Relaxed structures from a DFT study of the reaction SiH(NMe2)3 → SiH(NMe2)2* + NMe2* (dissociative adsorption) on bare monoclinic ZrO2(-111)

They can include metastable forms, forms that only their symmetry keeps from distorting, and reference structures, such as a clean host or a free molecule. Many lattices were held, and may come from another functional. Learned potentials proposed many of the starting structures, and made any amorphous part.

A slab (6 C, 19 H, 3 N, 72 O, 1 Si and 36 Zr atoms), relaxed in r2SCAN+rVV10 with the first 36 atoms held:
137
Lattice="11.9703 0 0 -4.9808 11.1149 0 0 0 27.5" pbc="T T F"
O 8.003 3.232 6
O 2.352 6.937 6
O -3.298 10.642 6
O 10.682 0.442 6.446
O 5.032 4.147 6.446
O -0.619 7.852 6.446
O 4.436 0.532 6.537
O -1.214 4.237 6.537
O 5.106 7.942 6.537
O 8.232 0.659 6.926
Zr 9.528 2.347 6.899
O 2.582 4.364 6.926
Zr 3.877 6.052 6.899
O -3.069 8.069 6.926
Zr -1.773 9.757 6.899
O 1.8 2.027 7.142
O 8.12 5.732 7.142
O 2.47 9.437 7.142
Zr 3.832 2.599 7.155
Zr -1.819 6.304 7.155
Zr 4.501 10.009 7.155
Zr 6.307 0.128 7.431
Zr 0.589 0.353 7.428
Zr 0.657 3.833 7.431
Zr 6.909 4.058 7.428
Zr 6.976 7.538 7.431
Zr 1.258 7.762 7.428
O 5.876 2.143 7.948
O 0.226 5.848 7.948
O 6.546 9.553 7.948
O -0.562 2.257 8.149
O 5.758 5.962 8.149
O 0.108 9.667 8.149
O 8.593 3.098 8.498
O 2.943 6.803 8.498
O -2.708 10.508 8.498
O 3.764 2.93 9.13
O -1.879 6.653 9.143
O 4.446 10.371 9.145
O 6.689 0.203 9.523
O 1.032 3.919 9.504
O 7.362 7.624 9.518
O 0.243 0.298 9.739
O 6.562 4.008 9.733
O 0.917 7.722 9.743
Zr 5.559 2.064 10.056
Zr -0.119 5.772 10.05
Zr 6.203 9.486 10.056
O -1.403 4.179 10.234
O 4.923 7.882 10.207
O 4.267 0.461 10.285
Zr -0.272 2.29 10.283
Zr 6.043 5.992 10.284
Zr 0.385 9.705 10.341
Zr 8.603 3.584 10.535
Zr 2.968 7.299 10.488
Zr -2.684 11.006 10.522
O 9.751 1.724 10.597
O 4.08 5.436 10.573
O -1.582 9.13 10.575
Zr 2.79 3.835 10.736
Zr 8.455 0.155 10.776
Zr -2.855 7.535 10.762
O 1.782 1.883 11.068
O 8.104 5.582 11.079
O 2.471 9.303 11.079
O 7.303 1.977 11.294
O 1.638 5.683 11.29
O -4.005 9.391 11.312
O 4.554 3.003 11.607
O -1.062 6.685 11.675
O 5.24 10.356 11.689
O -0.239 2.803 12.301
O 6.07 6.489 12.309
O 0.372 9.99 12.41
O 3.23 7.325 12.621
O 8.872 3.618 12.701
O -2.386 11.049 12.697
O 2.462 3.761 12.839
O 8.113 0.041 12.869
O -3.19 7.442 12.86
Zr 2.173 9.165 13.252
Zr 1.411 1.837 13.366
Zr 7.765 5.515 13.359
Zr 2.027 5.764 13.38
Zr -3.624 9.454 13.391
Zr 7.663 2.038 13.51
O 5.646 1.46 13.585
Zr 4.496 3.293 13.584
O 6.518 3.843 13.624
O 0.223 0.153 13.665
Zr -1.13 7.006 13.659
Zr 5.17 10.699 13.686
O 0.104 5.241 13.846
O 0.936 7.584 13.832
Zr -1.193 3.54 13.892
Zr 5.146 7.218 13.915
O 6.451 8.928 13.949
Zr -0.604 11.005 13.995
O 9.661 1.645 14.193
O 3.281 1.782 14.345
O 3.898 5.373 14.267
O -1.75 9.042 14.282
O 3.998 9.062 14.302
O -2.333 5.453 14.363
O 0.344 2.678 14.807
O 6.665 6.317 14.814
O 1.316 10.245 14.827
H 3.283 11.015 15.707
H 5.048 2.528 15.813
N 7.059 1.899 15.925
Si 6.8 0.063 16.134
H 6.236 3.855 16.078
C 5.977 2.817 16.312
N -0.343 11.094 16.335
H 0.108 9.003 16.389
H 9.073 1.637 16.548
H 8.518 3.33 16.478
C 8.233 2.301 16.739
H 3.626 1.831 16.764
H -1.575 9.413 16.759
H 2.628 0.399 16.858
C -0.534 9.728 16.89
C 3.637 0.788 17.062
H 3.724 9.442 17.129
H 5.761 2.748 17.386
H 7.992 2.287 17.81
N 2.127 10.652 17.75
H -0.308 9.709 17.961
H 3.777 0.727 18.15
C 3.264 9.805 18.051
H 2.954 8.933 18.646
H 4.034 10.342 18.63
H 5.681 0.741 18.703
C 6.481 0.043 18.947
H 7.211 0.577 19.576
H 1.072 10.354 19.568

A slab (6 C, 19 H, 3 N, 72 O, 1 Si and 36 Zr atoms), relaxed in r2SCAN+rVV10 with the first 36 atoms held:
137
Lattice="11.9703 0 0 -4.9808 11.1149 0 0 0 27.5" pbc="T T F"
O 8.003 3.232 6
O 2.352 6.937 6
O -3.298 10.642 6
O 10.682 0.442 6.446
O 5.032 4.147 6.446
O -0.619 7.852 6.446
O 4.436 0.532 6.537
O -1.214 4.237 6.537
O 5.106 7.942 6.537
O 8.232 0.659 6.926
Zr 9.528 2.347 6.899
O 2.582 4.364 6.926
Zr 3.877 6.052 6.899
O -3.069 8.069 6.926
Zr -1.773 9.757 6.899
O 1.8 2.027 7.142
O 8.12 5.732 7.142
O 2.47 9.437 7.142
Zr 3.832 2.599 7.155
Zr -1.819 6.304 7.155
Zr 4.501 10.009 7.155
Zr 6.307 0.128 7.431
Zr 0.589 0.353 7.428
Zr 0.657 3.833 7.431
Zr 6.909 4.058 7.428
Zr 6.976 7.538 7.431
Zr 1.258 7.762 7.428
O 5.876 2.143 7.948
O 0.226 5.848 7.948
O 6.546 9.553 7.948
O -0.562 2.257 8.149
O 5.758 5.962 8.149
O 0.108 9.667 8.149
O 8.593 3.098 8.498
O 2.943 6.803 8.498
O -2.708 10.508 8.498
O 3.762 2.92 9.132
O -1.878 6.653 9.139
O 4.443 10.365 9.144
O 6.689 0.202 9.527
O 1.034 3.919 9.504
O 7.361 7.624 9.516
O 0.244 0.298 9.735
O 6.56 4.004 9.729
O 0.919 7.728 9.746
Zr -0.114 5.773 10.048
Zr 6.207 9.483 10.049
Zr 5.556 2.065 10.054
O -1.401 4.178 10.227
O 4.927 7.882 10.214
O 4.272 0.459 10.303
Zr -0.273 2.288 10.28
Zr 6.042 5.99 10.283
Zr 0.386 9.709 10.373
Zr 8.606 3.587 10.53
Zr 2.966 7.303 10.489
Zr -2.681 11.007 10.522
O 9.749 1.721 10.595
O 4.075 5.438 10.564
O -1.58 9.133 10.586
Zr 2.79 3.84 10.736
Zr 8.454 0.149 10.774
Zr -2.855 7.53 10.756
O 1.782 1.882 11.069
O 8.098 5.577 11.066
O 2.472 9.303 11.094
O 7.302 1.976 11.298
O 1.639 5.693 11.288
O -3.999 9.396 11.307
O 4.566 3.016 11.607
O -1.065 6.68 11.662
O 5.244 10.357 11.673
O -0.244 2.799 12.297
O 6.051 6.454 12.314
O 0.395 9.982 12.454
O 3.222 7.339 12.625
O 8.873 3.617 12.691
O -2.387 11.063 12.715
O 2.463 3.774 12.828
O -3.224 7.415 12.836
O 8.116 0.032 12.874
Zr 2.161 9.169 13.271
Zr 1.41 1.842 13.359
Zr 7.764 5.515 13.365
Zr 2.03 5.768 13.383
Zr -3.611 9.441 13.377
Zr 7.654 2.037 13.48
O 5.647 1.479 13.63
Zr 4.507 3.3 13.584
Zr -1.132 6.993 13.644
O 0.228 0.147 13.654
O 6.534 3.842 13.676
Zr 5.197 10.691 13.658
O 0.112 5.226 13.83
Zr -1.195 3.54 13.887
Zr 5.145 7.215 13.917
O 0.948 7.587 13.876
O 6.456 8.919 13.92
O -1.717 8.959 14.149
Zr -0.668 11.027 14.066
O 9.649 1.627 14.189
O 3.277 1.833 14.322
O 3.896 5.384 14.277
O 4.004 9.069 14.311
O -2.334 5.443 14.366
O 0.333 2.669 14.806
O 6.669 6.33 14.818
O 1.403 10.338 14.966
H 5.977 3.511 15.948
H 3.687 10.84 15.922
N 7.197 1.776 15.96
H 5.07 1.947 16.068
N -1.215 10.883 16.12
Si 2.246 11.096 16.141
H -0.217 9.03 16.333
H 2.635 1.527 16.441
C 5.965 2.496 16.367
H 9.255 1.884 16.486
H 8.394 3.443 16.478
C 8.316 2.377 16.731
H -1.939 8.995 16.766
C -1.021 9.608 16.794
H 1.81 0.034 16.914
C 2.792 0.54 16.874
H 5.93 2.608 17.455
H 3.363 9.063 17.493
H 8.133 2.304 17.81
N 1.985 10.631 17.756
H 3.108 0.663 17.924
H -0.767 9.752 17.853
H 5.341 0.743 18.28
C 2.701 9.471 18.262
H 2.006 8.676 18.567
C 6.121 0.145 18.751
H 3.319 9.734 19.132
H 6.697 0.784 19.439
H 0.636 10.499 19.359

A slab (6 C, 19 H, 3 N, 72 O, 1 Si and 36 Zr atoms), relaxed in r2SCAN+rVV10 with the first 36 atoms held:
137
Lattice="11.9703 0 0 -4.9808 11.1149 0 0 0 27.5" pbc="T T F"
O 8.003 3.232 6
O 2.352 6.937 6
O -3.298 10.642 6
O 10.682 0.442 6.446
O 5.031 4.147 6.446
O -0.619 7.852 6.446
O 4.436 0.532 6.537
O -1.214 4.237 6.537
O 5.106 7.942 6.537
O 8.232 0.659 6.926
Zr 9.528 2.347 6.899
O 2.582 4.364 6.926
Zr 3.877 6.052 6.899
O -3.069 8.069 6.926
Zr -1.773 9.757 6.899
O 1.8 2.027 7.142
O 8.12 5.732 7.142
O 2.47 9.437 7.142
Zr 3.832 2.599 7.155
Zr -1.819 6.304 7.155
Zr 4.501 10.009 7.155
Zr 6.307 0.128 7.431
Zr 0.589 0.353 7.428
Zr 0.657 3.833 7.431
Zr 6.909 4.058 7.428
Zr 6.976 7.538 7.431
Zr 1.258 7.763 7.428
O 5.876 2.143 7.948
O 0.226 5.848 7.948
O 6.546 9.553 7.948
O -0.562 2.257 8.149
O 5.758 5.962 8.149
O 0.108 9.667 8.149
O 8.593 3.098 8.498
O 2.943 6.803 8.498
O -2.708 10.508 8.498
O 3.776 2.951 9.134
O -1.875 6.651 9.138
O 4.44 10.369 9.145
O 6.701 0.21 9.518
O 1.035 3.922 9.512
O 7.364 7.617 9.515
O 0.243 0.309 9.744
O 6.567 4.003 9.739
O 0.919 7.718 9.736
Zr 5.55 2.063 10.049
Zr -0.107 5.775 10.046
Zr 6.204 9.488 10.061
O 4.256 0.473 10.21
O -1.401 4.177 10.232
O 4.924 7.875 10.197
Zr -0.279 2.3 10.324
Zr 6.045 5.991 10.283
Zr 0.398 9.705 10.287
Zr 8.62 3.588 10.528
Zr 2.973 7.315 10.514
Zr -2.685 11.02 10.509
O 9.735 1.721 10.611
O 4.089 5.43 10.589
O -1.565 9.134 10.584
Zr 2.799 3.837 10.74
Zr -2.85 7.543 10.744
Zr 8.471 0.114 10.793
O 1.78 1.901 11.069
O 8.109 5.578 11.084
O 2.452 9.307 11.097
O 7.297 1.974 11.309
O 1.642 5.681 11.294
O -4 9.395 11.291
O 4.557 2.96 11.646
O -1.07 6.671 11.661
O 5.233 10.325 11.681
O 6.071 6.488 12.311
O 0.396 10.166 12.314
O -0.283 2.769 12.352
O 3.256 7.315 12.634
O -2.388 11.052 12.647
O 8.911 3.625 12.736
O 2.469 3.763 12.849
O -3.19 7.476 12.836
O 8.153 0.064 12.925
Zr 1.419 1.842 13.344
Zr 7.653 2.071 13.411
Zr 7.764 5.544 13.36
Zr 2.044 5.772 13.371
Zr 2.102 9.251 13.374
Zr -3.613 9.476 13.366
Zr 4.49 3.287 13.629
Zr -1.13 7.058 13.63
O 0.233 0.152 13.651
O 5.707 1.524 13.748
O 6.523 3.867 13.668
O 0.911 7.588 13.681
Zr 5.209 10.632 13.751
O 0.123 5.276 13.929
Zr 5.125 7.209 13.91
O 6.451 8.913 13.933
Zr -0.529 10.967 13.897
Zr -1.167 3.643 14.024
O 9.646 1.626 14.341
O 3.9 5.371 14.29
O -2.322 5.541 14.329
O -1.752 9.077 14.282
O 3.968 9.061 14.332
O 3.303 1.748 14.37
O 0.423 2.705 14.812
O 6.67 6.341 14.812
O 1.02 10.112 14.81
H 7.712 1.734 15.479
H 7.907 4.072 16.046
H 0.082 0.988 16.059
Si 9.146 1.564 16.083
N 10.161 0.023 16.206
N 9.876 3.25 16.288
H 7.134 10.355 16.397
C 11.578 0.174 16.607
C 8.775 4.155 16.707
H 9.117 5.19 16.665
H 5.148 9.11 16.738
H 6.313 1.445 16.773
H 3.553 9.891 16.762
C 4.608 10.029 16.994
H -0.162 2.804 17.062
H -0.638 4.496 17.164
C -1 3.465 17.262
N 8.244 1.369 17.594
H 11.662 0.36 17.687
C 6.813 1.491 17.743
H 8.444 3.915 17.723
H 4.723 10.195 18.07
H 6.52 2.434 18.238
H -1.356 3.336 18.29
H 6.416 0.666 18.353
H 9.975 1.192 18.781
C 8.894 1.313 18.883
H 8.52 0.474 19.49
H 8.721 2.232 19.472

A slab (6 C, 19 H, 3 N, 72 O, 1 Si and 36 Zr atoms), relaxed in r2SCAN+rVV10 with the first 36 atoms held:
137
Lattice="11.9703 0 0 -4.9808 11.1149 0 0 0 27.5" pbc="T T F"
O 8.003 3.232 6
O 2.352 6.937 6
O -3.298 10.642 6
O 10.682 0.442 6.446
O 5.031 4.147 6.446
O -0.619 7.852 6.446
O 4.436 0.532 6.537
O -1.214 4.237 6.537
O 5.106 7.942 6.537
O 8.232 0.659 6.926
Zr 9.528 2.347 6.899
O 2.582 4.364 6.926
Zr 3.877 6.052 6.899
O -3.069 8.069 6.926
Zr -1.773 9.757 6.899
O 1.8 2.027 7.142
O 8.12 5.732 7.142
O 2.47 9.437 7.142
Zr 3.832 2.599 7.155
Zr -1.819 6.304 7.155
Zr 4.501 10.009 7.155
Zr 6.307 0.128 7.431
Zr 0.589 0.353 7.428
Zr 0.657 3.833 7.431
Zr 6.909 4.058 7.428
Zr 6.976 7.538 7.431
Zr 1.258 7.763 7.428
O 5.876 2.143 7.948
O 0.226 5.848 7.948
O 6.546 9.553 7.948
O -0.562 2.257 8.149
O 5.758 5.962 8.149
O 0.108 9.667 8.149
O 8.593 3.098 8.498
O 2.943 6.803 8.498
O -2.708 10.508 8.498
O 3.767 2.933 9.137
O -1.88 6.65 9.143
O 4.444 10.358 9.139
O 6.688 0.208 9.519
O 1.034 3.921 9.509
O 7.362 7.618 9.516
O 0.244 0.299 9.737
O 6.564 4.006 9.735
O 0.914 7.718 9.74
Zr 6.212 9.479 10.049
Zr 5.549 2.067 10.055
Zr -0.116 5.773 10.05
O -1.405 4.179 10.225
O 4.929 7.878 10.225
O 4.264 0.466 10.272
Zr -0.275 2.29 10.282
Zr 6.042 5.99 10.293
Zr 0.385 9.702 10.334
Zr 8.606 3.592 10.534
Zr 2.967 7.302 10.497
Zr -2.683 11.005 10.519
O 9.742 1.724 10.593
O 4.077 5.436 10.571
O -1.579 9.125 10.577
Zr 2.791 3.838 10.747
Zr 8.454 0.142 10.756
Zr -2.856 7.526 10.765
O 1.781 1.885 11.069
O 8.096 5.583 11.087
O 2.464 9.299 11.073
O 7.295 1.972 11.307
O 1.642 5.692 11.294
O -4.002 9.383 11.304
O 4.572 3.01 11.634
O -1.071 6.673 11.673
O 5.248 10.363 11.662
O -0.251 2.803 12.298
O 6.044 6.437 12.334
O 0.378 10.033 12.39
O 3.233 7.346 12.645
O 8.864 3.615 12.695
O -2.386 11.036 12.677
O 8.116 0.028 12.844
O 2.458 3.768 12.84
O -3.196 7.435 12.864
Zr 2.154 9.189 13.284
Zr 1.411 1.841 13.356
Zr 7.742 5.504 13.399
Zr 2.023 5.769 13.386
Zr -3.617 9.449 13.384
Zr 7.671 2.009 13.456
Zr 4.497 3.294 13.616
Zr 5.193 10.703 13.647
O 0.239 0.146 13.671
O 5.651 1.48 13.672
Zr -1.141 6.993 13.657
O 6.532 3.818 13.758
O 0.914 7.58 13.792
Zr -1.198 3.534 13.899
O 0.098 5.236 13.852
Zr 5.134 7.233 13.93
O 6.44 8.921 13.893
Zr -0.605 10.996 13.979
O 9.668 1.629 14.19
O 3.269 1.78 14.316
O 3.887 5.377 14.281
O -1.752 9.041 14.288
O 3.993 9.134 14.333
O -2.342 5.444 14.37
O 0.346 2.677 14.8
O 6.657 6.354 14.83
O 1.207 10.178 14.837
H 7.506 0.874 15.234
H 8.059 2.633 15.997
Si 6.563 0.101 16.221
H 1.518 8.316 16.256
N 4.649 0.101 16.352
H -0.394 9.096 16.501
H 2.892 1.232 16.696
H 4.395 2.17 16.732
H 3.21 8.103 16.737
H -1.898 9.907 16.949
C 3.941 1.216 17.004
C 7.576 2.707 16.98
H 6.977 3.633 16.989
C 2.251 8.571 17.021
C -0.805 9.971 17
N 2.395 10.003 17.161
N 6.808 1.526 17.269
H 8.398 2.843 17.705
H 4.398 9.785 17.756
H 1.938 8.106 17.97
H 8.676 0.27 18.062
H 3.975 1.122 18.093
H -0.507 9.947 18.057
C 3.483 10.316 18.065
C 6.433 1.499 18.666
H 5.943 0.555 18.919
H 5.755 2.323 18.936
H 3.265 10.007 19.1
H 7.318 1.587 19.318

A slab (6 C, 19 H, 3 N, 72 O, 1 Si and 36 Zr atoms), relaxed in r2SCAN+rVV10 with the first 36 atoms held:
137
Lattice="11.9703 0 0 -4.9808 11.1149 0 0 0 27.5" pbc="T T F"
O 8.003 3.232 6
O 2.352 6.937 6
O -3.298 10.642 6
O 10.682 0.442 6.446
O 5.031 4.147 6.446
O -0.619 7.852 6.446
O 4.436 0.532 6.537
O -1.214 4.237 6.537
O 5.106 7.942 6.537
O 8.232 0.659 6.926
Zr 9.528 2.347 6.899
O 2.582 4.364 6.926
Zr 3.877 6.052 6.899
O -3.069 8.069 6.926
Zr -1.773 9.757 6.899
O 1.8 2.027 7.142
O 8.12 5.732 7.142
O 2.47 9.437 7.142
Zr 3.832 2.599 7.155
Zr -1.819 6.304 7.155
Zr 4.501 10.009 7.155
Zr 6.307 0.128 7.431
Zr 0.589 0.353 7.428
Zr 0.657 3.833 7.431
Zr 6.909 4.058 7.428
Zr 6.976 7.538 7.431
Zr 1.258 7.763 7.428
O 5.876 2.143 7.948
O 0.226 5.848 7.948
O 6.546 9.553 7.948
O -0.562 2.257 8.149
O 5.758 5.962 8.149
O 0.108 9.667 8.149
O 8.593 3.098 8.498
O 2.943 6.803 8.498
O -2.708 10.508 8.498
O 3.78 2.952 9.137
O -1.872 6.676 9.138
O 4.45 10.376 9.138
O 6.694 0.219 9.517
O 1.041 3.919 9.506
O 7.368 7.629 9.515
O 0.241 0.304 9.736
O 6.563 4.007 9.737
O 0.912 7.721 9.747
Zr 5.549 2.069 10.05
Zr 6.212 9.478 10.047
Zr -0.117 5.786 10.059
O 4.249 0.475 10.207
O -1.405 4.176 10.174
O 4.923 7.882 10.187
Zr -0.278 2.3 10.282
Zr 6.048 6.001 10.29
Zr 0.391 9.714 10.33
Zr 8.62 3.614 10.519
Zr 2.97 7.306 10.505
Zr -2.683 11.021 10.512
O 9.747 1.725 10.622
O 4.097 5.426 10.602
O -1.56 9.142 10.634
Zr 2.799 3.833 10.74
Zr 8.455 0.135 10.754
Zr -2.839 7.528 10.774
O 1.77 1.896 11.062
O 8.098 5.596 11.069
O 2.469 9.303 11.059
O 7.301 1.98 11.301
O 1.66 5.675 11.271
O -4.002 9.398 11.298
O 4.569 2.94 11.669
O -1.115 6.611 11.678
O 5.225 10.338 11.672
O -0.238 2.874 12.3
O 6.081 6.526 12.311
O 0.458 10.244 12.345
O 3.296 7.356 12.646
O 8.909 3.647 12.661
O -2.396 11.094 12.676
O 2.463 3.774 12.834
O 8.113 0.049 12.865
O -3.202 7.46 12.87
Zr 2.03 5.767 13.349
O 0.894 7.577 13.331
Zr 2.136 9.203 13.279
Zr 1.417 1.869 13.35
Zr 7.683 2.066 13.379
Zr 7.775 5.553 13.376
Zr -3.64 9.484 13.358
O 0.2 0.189 13.594
Zr 4.519 3.331 13.641
O 6.545 3.867 13.651
Zr -1.119 7.054 13.703
Zr 5.17 10.721 13.654
Zr -1.181 3.587 13.913
Zr 5.148 7.257 13.916
O 6.432 8.966 13.942
O 5.776 1.507 13.954
O 0.151 5.278 13.977
Zr -0.612 11.025 13.951
O -1.76 9.084 14.174
O 9.551 1.669 14.275
O 3.297 1.814 14.329
O 3.916 5.368 14.256
O 3.969 9.153 14.342
O -2.324 5.454 14.352
O 0.328 2.66 14.803
O 6.669 6.359 14.811
O 0.954 9.831 14.86
H 0 7.826 15.521
H 2.19 0.445 16.159
N -0.831 10.757 16.244
H 2.573 10.796 16.203
Si 0.186 9.132 16.351
H -2.696 9.778 16.405
H 5.825 0.907 16.543
H -1.23 6.56 16.497
C -2.246 10.741 16.65
H 4.247 1.702 16.719
C 4.81 0.781 16.914
H 3.684 9.72 17.055
C 2.709 10.226 17.122
N 1.637 9.267 17.304
C -1.534 7.073 17.414
H -2.636 7.153 17.396
N -0.882 8.347 17.544
H -2.357 10.893 17.728
H 4.854 0.63 18
H 2.764 10.931 17.967
H -1.275 6.399 18.249
H 2.905 7.97 18.364
H 1.172 7.633 18.537
C 1.91 8.43 18.457
C -1.119 8.913 18.851
H -2.19 9.089 19.044
H -0.592 9.863 18.969
H 1.907 9.003 19.399
H -0.762 8.244 19.652

A slab (6 C, 19 H, 3 N, 72 O, 1 Si and 36 Zr atoms), relaxed in r2SCAN+rVV10 with the first 36 atoms held:
137
Lattice="11.9703 0 0 -4.9808 11.1149 0 0 0 27.5" pbc="T T F"
O 8.003 3.232 6
O 2.352 6.937 6
O -3.298 10.642 6
O 10.682 0.442 6.446
O 5.032 4.147 6.446
O -0.619 7.852 6.446
O 4.436 0.532 6.537
O -1.214 4.237 6.537
O 5.106 7.942 6.537
O 8.232 0.659 6.926
Zr 9.528 2.347 6.899
O 2.582 4.364 6.926
Zr 3.877 6.052 6.899
O -3.069 8.069 6.926
Zr -1.773 9.757 6.899
O 1.8 2.027 7.142
O 8.12 5.732 7.142
O 2.47 9.437 7.142
Zr 3.832 2.599 7.155
Zr -1.819 6.304 7.155
Zr 4.501 10.009 7.155
Zr 6.307 0.128 7.431
Zr 0.589 0.353 7.428
Zr 0.657 3.833 7.431
Zr 6.909 4.058 7.428
Zr 6.976 7.538 7.431
Zr 1.258 7.762 7.428
O 5.876 2.143 7.948
O 0.226 5.848 7.948
O 6.546 9.553 7.948
O -0.562 2.257 8.149
O 5.758 5.962 8.149
O 0.108 9.667 8.149
O 8.593 3.098 8.498
O 2.943 6.803 8.498
O -2.708 10.508 8.498
O 3.775 2.952 9.133
O -1.875 6.651 9.138
O 4.44 10.37 9.144
O 6.701 0.211 9.518
O 1.035 3.923 9.512
O 7.364 7.617 9.514
O 0.242 0.31 9.744
O 6.567 4.004 9.739
O 0.918 7.718 9.737
Zr 5.55 2.063 10.05
Zr -0.108 5.775 10.047
Zr 6.204 9.488 10.06
O 4.256 0.473 10.21
O -1.401 4.178 10.233
O 4.924 7.876 10.198
Zr -0.28 2.3 10.324
Zr 6.044 5.991 10.284
Zr 0.398 9.705 10.287
Zr 8.619 3.588 10.528
Zr 2.972 7.315 10.515
Zr -2.685 11.019 10.51
O 9.736 1.722 10.612
O 4.089 5.43 10.592
O -1.565 9.134 10.586
Zr 2.799 3.837 10.741
Zr -2.851 7.542 10.745
Zr 8.47 0.115 10.792
O 1.78 1.901 11.07
O 8.108 5.579 11.085
O 2.452 9.307 11.096
O 7.297 1.975 11.307
O 1.641 5.681 11.294
O -4 9.395 11.291
O 4.557 2.96 11.646
O -1.071 6.67 11.662
O 5.233 10.325 11.68
O 6.072 6.49 12.311
O 0.396 10.167 12.314
O -0.282 2.77 12.352
O 3.254 7.315 12.634
O -2.387 11.052 12.648
O 8.912 3.625 12.736
O 2.471 3.764 12.849
O -3.19 7.476 12.838
O 8.152 0.064 12.922
Zr 1.421 1.842 13.342
Zr 7.655 2.071 13.41
Zr 7.764 5.545 13.363
Zr 2.044 5.772 13.371
Zr 2.102 9.251 13.373
Zr -3.613 9.477 13.367
O 0.234 0.153 13.648
Zr 4.492 3.288 13.629
Zr -1.131 7.058 13.632
O 6.523 3.868 13.667
O 0.91 7.588 13.683
Zr 5.21 10.632 13.747
O 5.709 1.527 13.751
O 0.122 5.277 13.933
Zr 5.124 7.21 13.911
O 6.452 8.914 13.937
Zr -0.528 10.968 13.898
Zr -1.165 3.643 14.024
O 9.647 1.622 14.338
O 3.9 5.374 14.29
O -2.323 5.541 14.331
O -1.752 9.079 14.284
O 3.968 9.062 14.33
O 3.305 1.749 14.369
O 0.424 2.704 14.811
O 6.67 6.343 14.813
O 1.023 10.114 14.809
H 7.716 1.753 15.475
H 0.082 0.987 16.049
Si 9.148 1.561 16.08
H 7.914 4.071 16.053
N 10.163 0.02 16.202
N 9.881 3.244 16.29
H 7.137 10.354 16.384
C 11.581 0.172 16.598
C 8.783 4.151 16.712
H 9.127 5.185 16.673
H 5.153 9.104 16.722
H 6.316 1.502 16.754
H 3.559 9.884 16.76
H -0.149 2.803 17.044
C 4.615 10.021 16.987
H -0.649 4.484 17.198
C -0.995 3.446 17.267
N 8.239 1.359 17.585
H 11.67 0.356 17.678
C 6.809 1.5 17.729
H 8.453 3.909 17.729
H 4.736 10.18 18.063
H 6.392 0.659 18.305
H 6.53 2.429 18.258
H -1.346 3.282 18.292
H 9.96 1.146 18.782
C 8.88 1.278 18.879
H 8.491 0.435 19.471
H 8.713 2.191 19.477

A slab (6 C, 19 H, 3 N, 72 O, 1 Si and 36 Zr atoms), relaxed in r2SCAN+rVV10 with the first 36 atoms held:
137
Lattice="11.9703 0 0 -4.9808 11.1149 0 0 0 27.5" pbc="T T F"
O 8.003 3.232 6
O 2.352 6.937 6
O -3.298 10.642 6
O 10.682 0.442 6.446
O 5.031 4.147 6.446
O -0.619 7.852 6.446
O 4.436 0.532 6.537
O -1.214 4.237 6.537
O 5.106 7.942 6.537
O 8.232 0.659 6.926
Zr 9.528 2.347 6.899
O 2.582 4.364 6.926
Zr 3.877 6.052 6.899
O -3.069 8.069 6.926
Zr -1.773 9.757 6.899
O 1.8 2.027 7.142
O 8.12 5.732 7.142
O 2.47 9.437 7.142
Zr 3.832 2.599 7.155
Zr -1.819 6.304 7.155
Zr 4.501 10.009 7.155
Zr 6.307 0.128 7.431
Zr 0.589 0.353 7.428
Zr 0.657 3.833 7.431
Zr 6.909 4.058 7.428
Zr 6.976 7.538 7.431
Zr 1.258 7.763 7.428
O 5.876 2.143 7.948
O 0.226 5.848 7.948
O 6.546 9.553 7.948
O -0.562 2.257 8.149
O 5.758 5.962 8.149
O 0.108 9.667 8.149
O 8.593 3.098 8.498
O 2.943 6.803 8.498
O -2.708 10.508 8.498
O 3.777 2.927 9.142
O -1.871 6.674 9.138
O 4.429 10.37 9.144
O 6.697 0.209 9.529
O 1.043 3.917 9.506
O 7.36 7.626 9.52
O 0.245 0.307 9.733
O 6.562 3.996 9.745
O 0.919 7.728 9.742
Zr -0.113 5.78 10.045
Zr 5.566 2.053 10.051
Zr 6.172 9.502 10.093
O 4.256 0.471 10.248
O -1.401 4.188 10.198
O 4.917 7.861 10.202
Zr -0.277 2.292 10.282
Zr 6.049 5.997 10.28
Zr 0.393 9.724 10.323
Zr 8.616 3.608 10.515
Zr 2.971 7.289 10.489
Zr -2.69 11.012 10.506
O 9.742 1.743 10.603
O 4.082 5.414 10.579
O -1.564 9.142 10.604
Zr 2.799 3.82 10.743
Zr 8.525 0.113 10.833
Zr -2.859 7.544 10.753
O 1.767 1.887 11.076
O 8.103 5.607 11.053
O 2.452 9.294 11.102
O 7.308 1.959 11.328
O 1.638 5.676 11.283
O -3.999 9.403 11.304
O 4.574 2.943 11.67
O -1.081 6.662 11.668
O 5.212 10.33 11.679
O -0.277 2.806 12.305
O 6.056 6.448 12.312
O 0.411 10.158 12.395
O 8.867 3.68 12.644
O 3.237 7.315 12.615
O -2.394 11.067 12.675
O 2.457 3.763 12.837
O -3.192 7.458 12.862
O 8.118 0.034 12.983
Zr 2.192 9.163 13.25
Zr 1.378 1.852 13.357
Zr 7.671 2.069 13.398
Zr 7.752 5.538 13.366
Zr 2.016 5.755 13.362
Zr -3.669 9.476 13.374
Zr 4.5 3.312 13.636
Zr -1.139 7.015 13.644
O 0.226 0.164 13.717
O 6.526 3.851 13.702
O 0.91 7.592 13.696
O 5.726 1.495 13.932
Zr -1.234 3.574 13.896
O 0.1 5.265 13.871
Zr 5.139 7.225 13.911
O 6.427 8.895 13.88
Zr -0.649 11.026 13.923
Zr 5.16 10.706 14.049
O 3.264 1.784 14.326
O 9.52 1.822 14.313
O 3.883 5.353 14.281
O 3.93 9.002 14.341
O -1.751 9.091 14.27
O -2.341 5.469 14.367
O 0.335 2.725 14.796
O 6.663 6.342 14.817
O 1.109 10.004 14.911
H 11.329 1.334 16.146
N 5.239 10.645 16.122
H -0.044 6.615 16.244
H -1.284 7.917 16.171
N -0.68 11.041 16.409
H 5.574 1.626 16.497
Si 0.749 9.955 16.489
H 4.229 8.863 16.578
H -2.264 9.652 16.638
H 2.247 0.246 16.73
H 3.841 1.962 16.708
C 10.953 0.566 16.823
C -0.514 7.451 16.793
C 4.647 1.264 16.947
C 4.897 9.59 17.044
C -1.962 10.632 17.006
N 0.466 8.436 17.209
H 1.79 10.592 17.32
H 11.823 0.143 17.359
H 5.792 9.056 17.412
H 10.322 1.057 17.585
H 1.998 7.035 17.643
H -1.021 7.011 17.661
H 4.384 9.993 17.935
H 4.775 1.225 18.036
C 1.451 7.864 18.117
H -1.901 10.598 18.101
H 2.179 8.617 18.422
H 0.962 7.47 19.017
